Computed values

Na5InC12(BH4)2 [P21/m] by r²SCAN+rVV10 → mass density 2.07 g/cc, formation energy ΔEcp relative to the most competing phases 47 meV/atom, energy of cohesion 4.87 eV per atom, total DOS at the Fermi energy 0.14 per eV per atom
IrSc3S6 [Fdd2] by r²SCAN+rVV10 → G-modulus 36 GPa, Young's modulus E 92 GPa
WTi3Sc4N8 [Pmmn] by r2SCAN → compression modulus 268 GPa
Al13Li12O26 (0 0 1) surface [P-1] by r2SCAN → work function Φ 4.01 eV
Cu16Y7LiO32 [P2] by B3LYP → calculated Eg 1.71 eV
MoNbSe [P4/nmm] by rev-vdW-DF2 → formation energy from the elements -0.40 eV per atom
BeZnTe2 (1 0 2) surface [I-42d], slab: large by the study of adsorption in HSE06+D4 (starting from r²SCAN+rVV10's structures) → energy of adsorption of CO from the D4-corrected HSE06 hybrid functional -0.88 eV
MgInO5P [Pnnm] by r²SCAN+rVV10 → mass density 3.96 g/cc, formation energy ΔEcp relative to the most competing phases 114 meV/atom, energy of cohesion 5.21 eV per atom
Nb4GaS8 [R3m] by r2SCAN (remark: the magnetic order is undecided) → largest atomic magnetic moment 0.31 μ_B, spontaneous magnetization 0.05 T, energy of the lowest non-ferromagnetic order relative to the ferromagnetic state -1 meV per magnetic atom
Nb30CsC15O6 [Cm] by r2SCAN → elongation of the equilibrium morphology 1, equilibrium morphology flatness 7.77, dominant facet family's share of the equilibrium crystal shape (ECS) area 81 %, average surface energy of the equilibrium crystal shape 0.70 J m-2, 5 nm particle formation energy -0.835 eV per atom, equilibrium crystal shape (ECS) sphericity Ψ 0.49
In3Mg3Ca3Si3SbAs2 [P31m] by r²SCANh → net magnetization 0.00 μB/atom
Sn2SeS [P21/m] by HSE06 → calculated Eg 0.94 eV
In4Mg3 [R-3] by r²SCAN+rVV10 → mass density 5.45 g/cc, formation energy ΔEcp relative to the most competing phases 55 meV/atom, energy of cohesion 2.36 eV per atom, total DOS at the Fermi energy 0.39 per eV per atom
Ta2CaF12 [P21] by r²SCAN+rVV10 → barrier height for layer gliding 1.71 meV/Å^2, sliding energy barrier (higher value if there are two interlayer gaps) 1.71 meV/Å^2
ReVN3 (0 6 1) surface [Cmcm] by r2SCAN → surface energy 1.53 J m-2
TeSe2 [P-3m1], scheme: MBD, parts: layers by HSE06 without dispersion (on r²SCAN+rVV10's structures) → E_exf (HSE06, no dispersion) 1.2 meV/Å^2